Calculations on the C40 NbSi2(0001)/O/C40 NbSi2(0001) junction with 3.3 O atoms/nm² (written bottom/top, parallel close-packed rows) with r²SCAN (remark: an idealized interface; a lower structure may exist) yield a net Bader charge per area of the O of -5.6 e/nm².
Calculations on a junction of two bcc Mo(110) electrodes separated by O at 7.1 atoms per nm² (written bottom/top, parallel close-packed rows) with r²SCAN (remark: an idealized interface; a lower structure may exist) yield a net Bader charge per area of the O of -8.6 e/nm².
With r²SCAN, we obtain for the Ir2Si-terminated MnP-type IrSi(101) / 2.4 O atoms per nm² / Ir2Si-terminated MnP-type IrSi(101) junction (bottom-up layer sequence, 0° between close-packed rows, leads aligned with one another) (remark: an idealized interface) a net Bader charge per area of the O of -3.8 e/nm².
With r²SCAN, we obtain for the bcc Mo(110)/fcc Cu(111) interface with 45.2 O atoms/nm² (stack order bottom → top, 11:14 coincidence-lattice match, strained by at most 1.7%, twist angle 4° between consecutive crystals' close-packed rows) (remark: an idealized interface; a lower structure may exist) a net Bader charge per area of the O of -48.7 e/nm².
Calculations on the face-centred cubic Rh(001) / O / face-centred cubic Rh(001) stack with O at 3.5 × 10¹⁴ cm⁻² (written bottom/top, parallel close-packed rows) with r²SCAN (remark: an idealized interface) yield a net Bader charge per area of the O of -2.7 e/nm².
With r²SCAN, we obtain for the B20 CoSi(001)/O/B20 CoSi(001) junction with 15.6 O atoms/nm² (written bottom/top, parallel close-packed rows) (remark: an idealized interface; a lower structure may exist) a net Bader charge per area of the O of -26.1 e/nm².
With r²SCAN, we obtain for the C11b WSi2(110) / 15.5 O atoms per nm² / C11b WSi2(110) junction (listed from the bottom up, close-packed rows parallel) (remark: an idealized interface; a lower structure may exist) a net Bader charge per area of the O of -25.6 e/nm².
With r²SCAN, we obtain for the bcc Mo(110) / 15.5 O atoms per nm² / hcp Ru(0001) junction (stack order bottom → top, 14:15 coincidence-lattice match, strained by at most 1.4%, twist angle 11° between consecutive crystals' close-packed rows) (remark: an idealized interface; a lower structure may exist) a net Bader charge per area of the O of -18.4 e/nm².
Calculations on the hcp Ru(0001) / 14.7 O atoms per nm² / CsCl-type NiAl(110) junction (bottom-up layer order, 13:7 surface-cell ratio, up to 1.1% applied strain, close-packed rows parallel) with r²SCAN (remark: an idealized interface; a lower structure may exist) yield a net Bader charge per area of the O of -24.2 e/nm².
Calculations on FeB-type TiSi(010) / 3.1 O atoms nm⁻² / FeB-type TiSi(010) (written bottom/top, parallel close-packed rows) with r²SCAN (remark: an idealized interface; a lower structure may exist) yield a net Bader charge per area of the O of -4.7 e/nm².
With r²SCAN, we obtain for the D023 Al3Zr(114) / 2.6 O atoms per nm² / D023 Al3Zr(114) junction (listed from the bottom up, close-packed rows parallel, the two leads aligned) (remark: an idealized interface) a net Bader charge per area of the O of -4.7 e/nm².
With r²SCAN, we obtain for the fcc Cu(111) / 2.7 O atoms per nm² / hcp Ru(0001) junction (listed from the bottom up, matched at 13:12 surface cells, strained by up to 1.4%, each crystal's close-packed rows turned from the last one's by 16°) (remark: an idealized interface; a lower structure may exist) a net Bader charge per area of the O of -2.7 e/nm².
With r²SCAN, we obtain for the C54-TiSi2(001)/O (28.8 nm⁻²)/C54-TiSi2(001) junction (named from the bottom of the stack upward, close-packed rows mutually parallel, a and c taken as the shortest and longest axes) (remark: an idealized interface; a lower structure may exist) a net Bader charge per area of the O of -45.5 e/nm².
Calculations on the C54 TiSi2(001) / 2.6 O atoms per nm² / bcc Mo(110) junction (listed from the bottom up, matched at 4:11 surface cells, strained by up to 2%, each crystal's close-packed rows turned from the last one's by 13°, with a the shortest axis and c the longest) with r²SCAN (remark: an idealized interface) yield a net Bader charge per area of the O of -4.1 e/nm².
Calculations on the bcc W(110) / 15.1 O atoms per nm² / fcc Cu(111) junction (listed from the bottom up, matched at 14:18 surface cells, strained by up to 1.3%, each crystal's close-packed rows turned from the last one's by 6°) with r²SCAN (remark: an idealized interface) yield a net Bader charge per area of the O of -17.5 e/nm².
Calculations on a junction of two bcc W(110) electrodes separated by O at 7 atoms per nm² (written bottom/top, parallel close-packed rows) with r²SCAN (remark: an idealized interface) yield a net Bader charge per area of the O of -8.4 e/nm².